First-principles data

SbInP2 (Cm) by PET-OMat-S (machine-learned potential) -> lowest optical phonon frequency at Γ (imaginary shown as negative) 34.57 cm-1
Pb2HfTiO6 (I4mm), at 5 GPa by PBEsol -> lowest optical phonon frequency at Γ (imaginary shown as negative) -69.16 cm-1, mean clamped-ion dielectric constant 7.027, long-wavelength index of refraction (isotropic average) 2.651, birefringence Δn (ne − no) -0.050